transition-state theory on optB88-vdW//r2SCAN+rVV10 (no better than guessing on published processes) predicts that the initial uptake of MoO2Cl2 after the inhibitor pivalic acid (100 Pa; a layer with a one-molecule gap in each cell wherever it stays) on bare Mo(110) surface relative to amorphous SiO2 with 4.1 OH nm⁻² (gas-phase precursor at a pressure of 10 Pa) (remark: r2SCAN+rVV10 missed its lab check on sticking probabilities; first steps on ideal surfaces, not a film's selectivity; one patch of a glass that a learned potential made; the slab has a lower form; this approach missed its lab check on selectivity) has a log10 of the Mo(110)/SiO2 uptake rate ratio at 250 °C of 5.0.